First-principles data

interstitial O in a heterostructure of amorphous Al₂O₃ between TaN(001) electrodes, interface #2, 1.8 Å from the electrode's outermost atomic layer, 8.0×10¹³/cm² by HSE06 (remark: one site in one model; another form of the defect shifts it differently; only its sign was checked against measurements) -> shift of the electron barrier (positive if the effective work function rises) 0.05 eV
W vacancy in a stack of amorphous Al2O3 between W(110) electrodes with 6.2 more O per nm², at interface 1 in the electrode's terminating plane, bound to 2 O + 6 W, defect density 8.8×10¹³ per cm² by PBEsol (remark: one site in one model; includes a wider rearrangement of the stack; only its sign was checked against measurements) -> shift of the electron barrier (positive if the effective work function rises) 0.33 eV
N-site F in the TiN(111)/o-phase Hf₀.₅Zr₀.₅O₂/TiN(111) capacitor enriched in O by 5.6 atoms/nm², electrode side of interface 1, 1.0 Å from the interface, 6 Ti neighbours, 6.3×10¹³ /cm² by PBEsol (remark: one site in one model; the oxide holds a little charge at the Fermi level; only its sign was checked against measurements) -> shift of the electron barrier (positive if the effective work function rises) 0.03 eV
oxygen vacancy in TiN(001)/a-ZrO₂/TiN(001) stack (+5.2 O/nm²), d = 1.9 Å from the electrode's outermost plane, interface 1, 1 Ti + 2 Zr coordination, 8.6×10¹³ cm^-2 by r2SCAN (remark: one site in one model; only metastable here; includes a wider rearrangement of the stack; only its sign was checked against measurements) -> shift of the electron barrier (positive if the effective work function rises) -0.20 eV
H interstitial in a metal–insulator–metal stack of amorphous HfO₂ with Pt(111) electrodes, at a depth of 3.0 Å into the electrode from interface 1, 9.9×10¹³ cm⁻² by LAK (remark: one site in one model; run without spin; only its sign was checked against measurements) -> shift of the electron barrier (positive if the effective work function rises) 0.02 eV
Cl-for-O substitution in a monoclinic HfO₂(010) stack with W(110) electrodes on both sides, d = 1.9 Å from the electrode's outermost plane, interface 1, 1 Hf + 2 W coordination, 9.4×10¹³ cm^-2 by r2SCAN (remark: one site in one model; includes another atom's leaving its site; only its sign was checked against measurements) -> shift of the electron barrier (positive if the effective work function rises) 0.03 eV
interstitial F in a heterostructure of amorphous HfO₂ between Ti₃AlC(001) electrodes, interface #1, 1.7 Å from the electrode's outermost atomic layer, 7.2×10¹³/cm² by LAK (remark: one site in one model; only its sign was checked against measurements) -> shift of the electron barrier (positive if the effective work function rises) -0.01 eV
H_O in a-HfO₂ between ruthenium electrodes with (0001) surfaces, d = 1.0 Å from the electrode's outermost plane, interface 1, 3 Hf + 1 Ru coordination, 10.5×10¹³ cm^-2 by PBEsol (remark: one site in one model; the defect moves or rebonds away from this site; only its sign was checked against measurements) -> shift of the electron barrier (positive if the effective work function rises) -0.17 eV
extra N atom at an interstitial site in a stack of monoclinic HfO₂(001) between TaN(001) electrodes, interface #1, 2.2 Å from the electrode's outermost atomic layer, 7.5×10¹³/cm² by LAK (remark: one site in one model; includes another atom's leaving its site; includes a wider rearrangement of the stack; another form of the defect shifts it differently; only its sign was checked against measurements) -> shift of the electron barrier (positive if the effective work function rises) -0.02 eV
Si site occupied by Al in a stack of amorphous SiO₂ between two Mo(110) contacts with an extra 1.8 O per nm², distance to the outermost electrode plane 3.2 Å, interface 1, in am-SiO₂, coordination 4 O, sheet density 8.9×10¹³ cm⁻² by LAK (remark: one site in one model; includes a wider rearrangement of the stack; only its sign was checked against measurements) -> shift of the electron barrier (positive if the effective work function rises) 0.25 eV
Ti_Al in a-Al₂O₃ between molybdenum electrodes with (110) surfaces, 2.6 Å from the outer electrode plane, interface 1, nearest neighbours 4 O, 8.9×10¹³ per cm² by HSE06 (remark: one site in one model; another form of the defect shifts it differently; only its sign was checked against measurements) -> shift of the electron barrier (positive if the effective work function rises) -0.17 eV
Mg on Al's site in a stack of amorphous Al2O3 between Ru(0001) electrodes, 2.4 Å from the electrode's outer plane at interface 1, at a site bonded to 3 O + 2 Ru, 10.5×10¹³ per cm² by PBEsol (remark: one site in one model; only its sign was checked against measurements) -> shift of the electron barrier (positive if the effective work function rises) 0.25 eV
Ti on Hf's site in a stack of monoclinic HfO2(010) between TiN(001) electrodes with 7.5 more O per nm², 2.9 Å from the electrode's outer plane at interface 1, at a site bonded to 7 O, 9.4×10¹³ per cm² by HSE06 (remark: one site in one model; only its sign was checked against measurements) -> shift of the electron barrier (positive if the effective work function rises) 0.10 eV
oxygen vacancy in TaN(001)/a-SiO₂/TaN(001) stack (+4.0 O/nm²), d = 2.2 Å from the electrode's outermost plane, interface 1, 1 Si + 1 Ta coordination, 8.0×10¹³ cm^-2 by LAK (remark: one site in one model; only its sign was checked against measurements) -> shift of the electron barrier (positive if the effective work function rises) 0.25 eV
W on Zr's site in a stack of orthorhombic Hf0.5Zr0.5O2 between W(001) electrodes with 6.0 more O per nm², 2.6 Å from the electrode's outer plane at interface 1, at a site bonded to 7 O, 7.5×10¹³ per cm² by PBEsol (remark: one site in one model; only its sign was checked against measurements) -> shift of the electron barrier (positive if the effective work function rises) -0.09 eV
interstitial H in a stack of monoclinic HfO2(010) between Mo(110) electrodes with 5.6 more O per nm², at a depth of 3.3 Å into the electrode from interface 1, 9.4×10¹³ cm⁻² by HSE06 (remark: one site in one model; only its sign was checked against measurements) -> shift of the electron barrier (positive if the effective work function rises) -0.01 eV
substitutional O_N in the TiN(001)-electrode/a-Ta₂O₅/TiN(001)-electrode stack, at interface 1 in the electrode's terminating plane, bound to 1 Ta + 5 Ti, defect density 8.6×10¹³ per cm² by HSE06 (remark: one site in one model; the oxide holds a little charge at the Fermi level; only its sign was checked against measurements) -> shift of the electron barrier (positive if the effective work function rises) -0.21 eV
N on O's site in a stack of amorphous SiO2 between Ru(0001) electrodes with 1.1 more O per nm², 4.4 Å from the electrode's outer plane at interface 1, in the amorphous SiO2, at a site bonded to 2 Si, 10.5×10¹³ per cm² by r2SCAN (remark: one site in one model; only its sign was checked against measurements) -> shift of the electron barrier (positive if the effective work function rises) 1.62 eV
H on O's site in a stack of amorphous HfO2 and amorphous SiO2 between TiN(001) electrodes with 1.7 more O per nm², 2.1 Å from the electrode's outer plane at interface 1 (with the amorphous HfO₂), at a site bonded to 2 Hf + 1 Ti, 8.6×10¹³ per cm² by PBEsol (remark: one site in one model; only its sign was checked against measurements) -> shift of the electron barrier (positive if the effective work function rises) -0.12 eV
interstitial fluorine in an amorphous SiO₂ stack between TiN(001) electrodes, enriched by 1.7 O per nm², interface #1, 2.0 Å from the electrode's outermost atomic layer, 8.6×10¹³/cm² by r2SCAN (remark: one site in one model; only its sign was checked against measurements) -> shift of the electron barrier (positive if the effective work function rises) 0.28 eV